Computed values

Within RPBE//r²SCAN+rVV10, the reaction O-H* + O-Al(NMe2)2* → (O)2Al(NMe2)* + HNMe2 (later ligand exchange; following O-H* + Al(NMe2)3 → O-Al(NMe2)2* + HNMe2; the grafted Al is bonded to one O and one OH of the surface) on hydroxylated α-Al2O3 (0001) with a bridging OH density of 15.3 nm⁻² (in-plane supercell area of 1.37 nm²) (remark: r2SCAN+rVV10 missed its lab check on barriers) is found to have an energy barrier from the path's initial state of 0.29 eV and an activation barrier for the reverse reaction, starting from the adsorbed products of 0.45 eV.

The reaction O-H* + SnBr4 → O-SnBr3* + HBr (first ligand exchange) on hydroxylated rutile-SnO2(110) carrying 4.7 terminal OH nm⁻² and 4.7 bridging OH nm⁻² (A = 1.29 nm² per surface cell) was studied in RPBE//r²SCAN+rVV10 (remark: r2SCAN+rVV10 missed its lab check on barriers; a lower path may exist; sensitive to the slab's thickness), where its activation energy from the adsorbed state equals 1.29 eV, its TS energy vs. separated reactants equals 1.99 eV, its E_a,rev (from adsorbed products) equals 0.83 eV and its energetic span of the reaction path, desorption included (largest rise from any state to a later one) equals 1.99 eV.

Within r²SCAN on r²SCAN+rVV10 geometries, the reaction Se-Se + CH3OH → Se-OCH3 + H-Se of one molecule with one Se-Se bond in non-crystalline GeSe2 (avg. over 3 typical bond sites) (remark: barely checked against measurements; a learned potential made the glass; probably about 0.2 eV too low, to judge by coupled cluster on molecules) is found to have an E_act with respect to the molecule's most favorable state next to the bond of 2.48 eV.

The reaction N-H* + Zr(OMe)4 → N-Zr(OMe)3* + MeOH (first ligand exchange) on β-Si3N4(0001) surface with 6.0 NH2/nm² and 6.0 NH/nm² (in-plane supercell area of 1.50 nm²) was studied in r²SCAN+rVV10 (remark: this method missed its lab check on barriers), where its activation energy from the adsorbed state equals 0.73 eV, its energy of the transition state with respect to the infinitely separated reactants equals -0.46 eV and its activation barrier for the reverse reaction, starting from the adsorbed products equals 0.25 eV.

Within RPBE//r²SCAN+rVV10, the etch step (*GeH)(*Si)2Si(OH) + H2O(g) + H2O(g) → (*GeH)(*Si)Si(OH)2 + *SiH + H2O(g) (H2O breaking the Si-Si back bond, with a second H2O as the proton's relay) on Si0.5Ge0.5(100) with coadsorbed OH (on every dimer Si) and H (on every dimer Ge) in an alternating-side pattern along the row (scission of the 2.36 Å bond at the Si center initially coordinated by one O (1.66 Å), two Si (2.35, 2.36 Å) and one Ge (2.47 Å), 1.22 nm² cell) (remark: r2SCAN+rVV10 missed its lab check on barriers; one random arrangement of the alloy) is found to have an activation energy from the adsorbed state of 2.10 eV, an E_TS (relative to separated reactants) of 1.53 eV and an E_a,rev (from adsorbed products) of 1.76 eV.

The reaction H(g) + SiH2Cl* → SiH2* + HCl(g) (abstraction by a radical) at a surface C atom on otherwise H-terminated diamond (110) surface (neighbouring C site occupied by H, cell area 1.07 nm²) was studied in HSE06-D3(BJ)//r²SCAN+rVV10 (remark: r2SCAN+rVV10 missed its lab check on barriers), where its activation energy from the adsorbed state equals 0.45 eV, its TS energy vs. separated reactants equals 0.42 eV, its E_a,rev (from adsorbed products) equals 0.59 eV and its energetic span of the reaction path, desorption included (largest rise from any state to a later one) equals 0.45 eV.

Within r²SCAN+rVV10, the reaction H2O(g) + CH3* → OH* + CH4(g) (exchange with a surface group; the molecule's H atom bonds to the surface group's C atom, and the rest of the molecule stays on the surface) at a surface Ga atom on otherwise H-terminated GaN(0001) (H adatoms at 0.75 per surface atom, one of them on an adjacent Ga, 1.05 nm² cell) (remark: not checked against measurements) is found to have an activation energy from the adsorbed state of 0.82 eV, a TS energy vs. separated reactants of -0.59 eV and an E_a,rev (from adsorbed products) of 0.44 eV.

Within RPBE//r²SCAN+rVV10, the reaction H2(g) + Cl* → H* + HCl(g) (exchange with a surface group; the molecule's H atom bonds to the surface group's Cl atom, and the rest of the molecule stays on the surface) at a surface Al atom on otherwise clean AlN(11-20) (a neighbouring N bears H, 1.07 nm² cell) (remark: not checked against measurements; no saddle was found) is found to have an activation energy from the adsorbed state of 1.60 eV.

The reaction O-Sb(OEt)2* + H2O + H2O → O-Sb(OH)(OEt)* + EtOH + H2O (co-reactant's ligand exchange; following O-H* + Sb(OEt)3 → O-Sb(OEt)2* + EtOH; the grafted Sb is bonded to one O of the surface) on SiO2(101) surface (α-cristobalite) bearing 4.9 OH/nm² as single silanols (A = 1.63 nm² per surface cell) was studied in HSE06-D3(BJ)//r²SCAN+rVV10 (remark: r2SCAN+rVV10 missed its lab check on barriers), where its activation energy from the adsorbed state equals 0.94 eV, its TS energy vs. separated reactants equals -0.37 eV, its E_a,rev (from adsorbed products) equals 0.13 eV and its energetic span of the reaction path, desorption included (largest rise from any state to a later one) equals 1.59 eV.

Within PBE0-D3(BJ) on r²SCAN+rVV10 geometries, the reaction Si-C + HCl → Si-Cl + H-C of one molecule with one Si-C bond in hydrogenated amorphous silicon carbide (SiC:H) with 42% H (modelled as Si40C44H60) (at the bond with the lowest transition state found) (remark: barely checked against measurements; the glass is a bond-switching model; probably about 0.2 eV too low, to judge by coupled cluster on molecules; the molecule may have easier ways to react) is found to have an E_act with respect to the molecule's most favorable state next to the bond of 0.71 eV.

Within r²SCAN on r²SCAN+rVV10 geometries, the reaction Si-H + HCl → Si-Cl + H2 of one molecule with one Si-H bond in H12Si108 model of a-Si:H with 10% H (avg. over 3 typical bond sites) (remark: barely checked against measurements; a learned potential made the glass; probably about 0.2 eV too low, to judge by coupled cluster on molecules) is found to have an E_act with respect to the molecule's most favorable state next to the bond of 0.28 eV.

Within r²SCAN+rVV10, the etch step (*Si)3CH + CH3(g) → (*Si)3C• + CH4(g) (CH3• taking H) on 4H-SiC(000-1), with one H on each top C atom (0.98 nm² cell) (remark: this method missed its lab check on barriers; on the hexagonally stacked one of this polytype's two terraces; semilocal DFT tends to lower or remove radicals' barriers) is found to have an activation energy from the adsorbed state of 0.29 eV, an E_TS (relative to separated reactants) of 0.18 eV, an E_a,rev (from adsorbed products) of 0.60 eV and an overall reaction barrier, taken as the greatest climb from any state to a later one on the energy profile including desorption of 0.29 eV.

Within ωB97M-V//r²SCAN+rVV10, the reaction O-H* + O-Ga(OH)2* → (O)2Ga(OH)* + H2O (condensation; following O-H* + GaMe3 → O-GaMe2* + CH4 and then O-GaMe2* + H2O → O-GaMe(OH)* + CH4 and then O-GaMe(OH)* + H2O → O-Ga(OH)2* + CH4; the grafted Ga is bonded to one O and one OH of the surface) on OH-terminated β-Ga2O3(010) with 5.8 terminal OH/nm² plus 5.8 bridging OH/nm² (A = 1.37 nm² per surface cell) (remark: not checked against measurements; a higher saddle may lie on the way; may be largely strain) is found to have an activation energy of 0.60 eV and an E_a,rev (from adsorbed products) of 0.08 eV.

The ligand transfer F* + SiCl3(CH3) → Cl* + SiFCl2(CH3), which hands Cl to a top In atom (originally bonded to 6 F) on (01-12) surface of InF3 (surface area of 1.17 nm² per cell) was studied in r²SCAN+rVV10 (remark: this method missed its lab check on barriers), where its activation energy from the adsorbed state equals 0.35 eV, its E_TS relative to the separated reactants equals -0.22 eV and its reverse activation barrier relative to the adsorbed products equals 0.94 eV.

Within r²SCAN+rVV10, the etch step (*Si)GeH2Cl + H(g) → *Si• + GeH3Cl(g) (H• breaking the last Ge-Si back bond, from the Ge side) on Si(111):H (1 H per top Si) (simulation cell of 1.15 nm²) (remark: this method missed its lab check on barriers; for an etchant aimed at that atom, though a free one may go elsewhere; no saddle was found; semilocal DFT tends to lower or remove radicals' barriers) is found to have an activation energy E_a referenced to the path's starting point of 0.00 eV and an overall reaction barrier, taken as the greatest climb from any state to a later one on the energy profile including desorption of 0.24 eV.

The ligand transfer O* + SOCl2 → O-SOCl* + Cl*, which hands Cl to a top Sc atom (originally bonded to 5 O) on clean bixbyite Sc2O3(111) (surface area of 1.67 nm² per cell) was studied in RPBE//r²SCAN+rVV10 (remark: not checked against measurements; the ligand ends on another atom), where its activation energy from the adsorbed state equals 0.68 eV, its E_TS relative to the separated reactants equals 0.62 eV and its E_a,rev equals 2.41 eV.